Formula; Space group; System; Theory; Remark; Magnetic moment per atom [μB per atom]; measured
RbTbS₂; R3̄m; -; HISS; -; 1.50; -
Co₂VSiGe; Cmcm; -; HISS; doubtful: the cells may be in different spin or electronic states, so their differences needn't come from the stated change; 0.59; -
AcCuF₆; R3̄m; (112̄0) surface, film thickness 7.1 Å; vdW-DF2; -; 0.25; -
L12 Mn₃Sb; Pm3̄m; (111) surface, film thickness 6.5 Å; DFT-LDA; -; 2.23; -
SrRuFeO₆; P312; -; HLE17; doubtful; 0.00; -
MgZr₃Co₂; P4/mmm; (101) surface, film thickness 11.8 Å; r2SCAN meta-GGA; -; 0.40; -
CoPt₃Cu₂; Pmm2; -; HSE06 hybrid DFT; -; 0.48; -
Y₂MnFe₃Ge₄; C222; -; v2-sregTM; -; 0.56; -
AmOCl; P4/nmm; (100) surface, film thickness 7.9 Å; DFT (PBEsol); -; 2.00; -
FeCo₂Ni₄; Cm; -; r2SCAN meta-GGA; -; 1.33; -
UPt2Sn; P63/mmc; (11-20) surface, 4.1 Å film; DFT (PBEsol); -; 0.55; -
PbMn₂I₆; C2/m; -; rVV10; -; 1.11; -
Co₄ZnGa₃; P4/mmm; (110) surface, film thickness 8.0 Å; DFT (PBEsol); -; 0.16; -
Co₂PtNi₈; C2/m; (001) surface, film thickness 16.1 Å; BEEF-vdW; -; 0.82; -
Cs₄CrSeS₃; Cm; -; HSE06 hybrid DFT; -; 0.22; -
Ni3AgCo2Sn2; Pm; -; r2SCAN meta-GGA; -; 0.45; -
Ti₃Au₅; P4/mmm; (110) surface, film thickness 12.0 Å; HSE06 hybrid DFT; -; 0.47; -
V₂Se₃; Cm; (010) surface, film thickness 5.2 Å; r2SCAN meta-GGA; -; 0.40; -
Fe6NiPtN2; Fm-3m; -; SCAN; -; 1.76; -
UCu₂Ge₂; I4/mmm; -; DFT (PBEsol); -; 0.50; saturation moment per atom 0.176 μB
Ti2VO4; Fdd2; (100) surface, 9.5 Å film; DFT (PBEsol); -; 0.23; -
Ce2S3; -; (001) film, about 8 Å thick, with Te for the outermost S; PBEsol+SOC; -; 0.34; -
VPd₂NiGe₂; P4̄m2; (001) surface, film thickness 13.3 Å; r2SCAN meta-GGA; -; 0.45; -
L12 PtNi₃; -; (311) surface, film thickness 5.4 Å; r2SCAN meta-GGA; -; 0.78; -
Fe₄Co; Fmmm; (010) surface, film thickness 7.9 Å; DFT (PBEsol); -; 2.35; -
TmSeO₃Cl; Pnma; (010) surface, film thickness 6.9 Å; TM; -; 0.33; -
Fe₅CoNi₄; P4/m; (110) surface, film thickness 7.9 Å; HSE06 hybrid DFT; -; 2.09; -
Fe₃Pt₂; -; (001)-oriented film, film thickness ~9 Å, {100}-oriented with respect to the parent cubic axes, Ru in place of the outermost Fe; MVS; -; 1.63; -
Ti₅TaCo₆; -; (010)-oriented film, ~12 Å slab cut parallel to the {110} planes of the cubic parent structure; BLYP; -; 0.17; -
orthorhombic ErCrO₃; -; -; SCAN+rVV10; -; 1.20; -
FeIr₂Rh; I4/mmm; -; DFT (PBEsol); -; 0.71; -
TiHf2NbO8; Cmmm; -; optB88-vdW; -; 0.07; -